[HSE06 hybrid DFT] zircon (ZrSiO₄), Hᵢ center, charge 0, spin 1/2, about C1 symmetry, nucleus: Zr with 8 O at 2.16 to 2.34 Å and 1 H at 2.53 Å, with the most spin (remark: hardly checked against measurements for such a metal; this charge is never the stable one; the orbital term is left out, and may be large; the isotropic part lacks core polarization): b(⁹¹Zr) (axial hf coupling, A∥ = a + 2b) = 27.0 MHz
[HSE06 hybrid DFT] interstitial O atom near the interface of a SiO₂ layer on Si(001), 0.4 Å into Si, measured from interface 1, 2 Si bonds (q = +2), 2 Si bonds (q = -2) (remark: one site in one model; includes a wider rearrangement of the stack; its rebonding leaves an atom further out short of a bond; the defect moves or rebonds away from this site; its depth differs with its charge; this method missed its lab check): U_eff (q = 0) = 5.88 eV
[LAK on r²SCAN geometries] amorphous In-Ga-Zn oxide (In:Ga:Zn = 1:4:1), O atom (bonded to 1 In, 1 Ga and 1 Zn at 1.83 to 2.08 Å), defect-free, quenched sample 8 (remark: such values missed their lab check; a learned potential made the glass): ¹⁷O NMR quadrupolar coupling parameter C_Q = 5.17 MHz
[ωB97M-V//r²SCAN+rVV10] fluorinated α-Al2O3(0001), with 15.3 F per nm², ligand transfer F* + SnCl4 → Cl* + SnFCl3, which hands Cl to a top Al atom (originally bonded to 3 O and 3 F), 1.37 nm² cell (remark: not checked against measurements; a surface atom is also pulled from its site; the product has a lower form): energy of reaction between the separated reactants and the separated products = 3.10 eV, energy change on desorption of the gaseous product = 1.01 eV
[r²SCAN on HSE06 geometries] hafnon (hafnium orthosilicate), Cu_Hf center, charge 0, spin 3/2, about Cs symmetry, nucleus: Cu with 6 O at 1.98 to 2.18 Å, part of the defect and with the most spin (remark: not checked against measurements; a lower, rearranged state exists; the ground state is unsure): copper-63 quadrupolar coupling constant = 4.00 MHz
[r²SCAN molecular dynamics] Si₀.₅Ge₀.₅(100)-(2×1) with one H on each dimer atom, then H replaced by Cl at 3.3 per nm², recoil ejection of SiCl from the surface, single 8.046 eV recoil event, entire SiCl fragment knocked perpendicularly away from the surface, initially held by 3 Si–Ge bonds with its Si atom 1.93 Å lower than the highest atom, lateral cell area 1.22 nm², 0 K: height gain of the SiCl after 10.31 fs = 0.50 Å, height gain of the SiCl after 23.69 fs = 1.08 Å, height gain of the SiCl after 36.5 fs = 1.52 Å, height gain of the SiCl after 54.1 fs = 2.03 Å, height gain of the SiCl after 73.9 fs = 2.52 Å, height gain of the SiCl after 98.1 fs = 3.02 Å
[r²SCAN+rVV10] MeOH adsorbed on hydroxylated MgO(111), with 13.1 bridging OH per nm², coverage 1.09 × 10¹⁴ cm⁻², molecular state: net Bader charge of the adsorbate = -0.05 e, vacuum energy level shift on adsorption = 0.57 eV
[ωB97X-D3(BJ)] reactant complex of the gas-phase protolysis Al(CH3CH(CH3)O)(CH3)(NH2) + NH3 → Al(CH3CH(CH3)O)(NH2)2 + CH4, spin-zero state: H-C internuclear distance for the bond formed in going from reactants to products = 3.12 Å, H–C Mayer BO (bond made in the reaction) = 0.00
[HSE06 hybrid DFT] N on O's site in amorphous In-Ga oxide (In:Ga = 1:5), at an O site originally bonded to Ga at 1.84 Å, Ga at 1.91 Å, Ga at 1.95 Å (remark: a learned potential made the glass; not checked against measurements, and a related check on crystals missed; one site in one model): (+/−) transition level above the valence band = 1.74 eV
[r²SCAN on r²SCAN+rVV10 geometries] free-standing HfO₂ slab (parent phase: antipolar orthorhombic Pbca, orientation: (100), cation layers: 6), indexed with a = 10.0 Å, b = 5.2 Å, c = 5.0 Å, coverage of 2 NH₃ per 26 Å² on each surface (remark: not checked against measurements): surface formation energy (mean of both faces, relative to the crystal and free NH3 at 0 K) = 0.55 J/m^2, formation energy relative to monoclinic P21/c bulk and gas-phase NH₃ at 0 K = 193.4 meV per cation
[ωB97X-D3(BJ)] pre-reaction complex of the gas-phase ligand exchange TiH₂F₂ + AlH₃ → TiH₃F + AlH₂F, spin-zero state: interatomic distance R(Ti-F) for the bond cleaved during the reaction = 1.75 Å, Mayer bond order for the titanium–fluorine bond that undergoes cleavage in the reaction = 0.99, interatomic distance R(Al-H) for the bond cleaved during the reaction = 1.73 Å, Mayer bond order for the aluminum–hydrogen bond that undergoes cleavage in the reaction = 0.43, Ti-H internuclear distance for the bond formed in going from reactants to products = 1.80 Å, Ti–H Mayer BO (bond made in the reaction) = 0.51
[rev-vdW-DF2] subsurface H interstitial in RuAl(110) (Al/Ru termination), weakest-bound H at 10.5 atoms/nm² (8/cell), most stable subsurface site at depth ≤ 2.15 Å, others still adsorbed: frozen-host frequency of the lowest-lying of the three vibrational modes of the hydrogen atom = 888 cm^-1, middle of three vibrational eigenfrequencies with only the H atom free to move = 970 cm^-1, highest of the three H normal-mode frequencies in a rigid host = 1766 cm^-1
[HSE06 hybrid DFT] zinc-blende gallium(III) phosphide, Rh_Ga center, N↑ − N↓ equivalent to 3 μB at q = -1 and 2 μB at q = -2 (remark: such values missed their lab check): 0 K emission peak width (FWHM) for capture of a CBM electron by the -1 charge state = 0.14 eV, photoluminescence linewidth at 0 K for recombination of a valence-band hole with the defect in charge state -2 = 0.15 eV
[RPBE on rescaled r²SCAN geometries] additional F atom in a-TaC, ensemble average over cells, strongest binding site half occupied when equilibrated with ideal F₂ gas (remark: not checked against measurements; the glass itself settled at a site, which makes this unsure; a most stable site has a host atom moved to another place, and a lower one may have been missed; a site's energy may be too low, if the glass itself settled; a learned potential made the glass): log10 of the gas pressure in bar at 25 °C = -105.7, log10 of the gas pressure in bar at 100 °C = -82.8, log10 of the gas pressure in bar at 400 °C = -42.3
[r2SCAN meta-GGA] Zn/Ge co-substituted wurtzite GaN with cation-site fractions of 12.5% Zn and 12.5% Ge, cell relaxed to zero stress, single Ga₃₆Zn₆Ge₆N₄₈ SQS, lowest-energy polarization inversion path found with no imposed uniformity, 48 f.u. (remark: not checked against measurements): ferroelectric switching energy barrier = 104.5 meV per formula unit
[HSE06 on r²SCAN geometries] amorphous InZnO_x (In/Zn = 1/2), Zn atom (bonded to 4 O; 3.74 Å from the defect) at an O vacancy holding two H (charge 0; as two H on metals; the missing O was bonded to 1 In and 3 Zn; nearest metals Zn at 1.9 Å, Zn at 2.0 Å, In at 2.1 Å, Zn at 2.7 Å and Zn at 2.9 Å) (remark: such values missed their lab check; a learned potential made the glass): C_Q (e²qQ/h) of ⁶⁷Zn = 17.4 MHz
[ωB97M-V/C-PCM//B3LYP-D4 with no outer waters and a literature proton hydration energy] the aqueous equilibrium [Ru(C3H4N2)2(H2O)4]³⁺ ⇌ [Ru(C3H4N2)2(OH)(H2O)3]²⁺ + H⁺, ligand, in any protonation state: pyrazole (remark: the same calculation in ωB97M-V/SMD missed its lab check): acid ionization constant (pK_a) at 25 °C = -13.6
[r²SCAN molecular dynamics] O-covered W(110) (14.2 O nm⁻², added to the bare surface), one impact of a neutral 25 eV Ar atom, at normal incidence onto a 0 K slab, aimed 0.1 Å from the highest W, flight line 1.59 Å from O (height 1.2 Å above the top) and 1.61 Å from O (height 1.2 Å above the top) (remark: one trajectory, not a mean): total kinetic energy of the atoms remaining at the end of the 336 fs trajectory = 6.97 eV, ΔPE at the last time step (336 fs) = 7.24 eV, cumulative energy removed by heat-bath damping at the end of the run (t = 336 fs) = 2.45 eV
[ωB97M-V//r²SCAN+rVV10] SiH3(NMe2) adsorbed on bare monoclinic ZrO2(001), coverage 0.93 per nm², reacted: split into SiC2H8N (on O and Zr) and H (on Zr), 1 Si-H bond opened (remark: not checked against measurements; the surface is metastable, as it has a lower form; other products may be lower): reactive chemisorption energy, gas-phase reference (negative = exothermic) = -2.96 eV
[PBEsol on r²SCAN+rVV10 geometries] (001)-oriented polar orthorhombic HfO₂ (space group Pca2_1) between short-circuited titanium-terminated TiN(111) electrodes, 8 cation planes thick, rock-salt TiN strained to fit the film, abrupt single-domain model, polarization counted from cubic fluorite, with 1 O removed for each outermost cation at its top interface, polarized away from the top interface (remark: the same calculation in HSE06 missed its lab check): φBn at the interface where P points from the electrode into the film = 1.12 eV, n-type SBH (polarization into the interface) = 1.13 eV, hole barrier Φh at the interface with negative bound polarization charge = 3.26 eV, hole injection barrier at the electrode to which the polarization points = 3.25 eV
[RPBE on rescaled r²SCAN geometries] NbAl₃ (niobium trialuminide) (I4/mmm), Sᵢ center, S₂ partial pressure of 1 bar, provided no compound precipitates (remark: not checked against measurements): log₁₀ ceq (dissolved S atoms per host atom, T = 100 °C) = -48.7, log₁₀ ceq (dissolved S atoms per host atom, T = 400 °C) = -29.3, log₁₀ ceq (dissolved S atoms per host atom, T = 800 °C) = -20.3
[HSE06 (relaxed in HSE06)] vacancy-trapped H atom on an O site in amorphous In–Ga–Sn–Zn–O, In:Ga:Sn:Zn = 2:1:1:2 (remark: a learned potential made the glass; not checked against measurements; leaves out levels buried in the valence band; some of its traps are shallow in r2SCAN, and may ionise in a larger cell): standard deviation over sites of the occupied Kohn-Sham defect level, charge -1 = 0.33 eV
[r²SCAN+rVV10] unsupported (101) nanosheet comprising 5 cationic layers of t-Hf₀.₅Zr₀.₅O₂ (P42/nmc), Miller indices referred to a 3.6 × 3.6 × 5.2 Å cell, alternating Hf and Zr planes, 4 HF adsorbed per 45 Å² cell on each surface (remark: not checked against measurements; it may have no barrier to the lower form; sensitive to the arrangement of H; only metastable; the k-mesh can miss a band edge): higher-vacuum-level-side electron affinity = 2.13 eV, electron affinity Eea of the termination with the lower vacuum energy = 1.91 eV
[DD-RSH-CAM] tetragonal perovskite barium titanium oxide, Pd_Ba center (remark: the perfect host is probably unstable at 0 K): nearest-neighbour Pd–O distance, charge state +2 = 1.86 Å, off-centre displacement of the Pd atom at charge +2 = 1.06 Å, nearest-neighbour Pd–O distance, charge state +1 = 1.90 Å, off-centre displacement of the Pd atom at charge +1 = 1.37 Å, nearest-neighbour Pd–O distance, charge state 0 = 2.01 Å, off-centre displacement of the Pd atom at charge 0 = 1.53 Å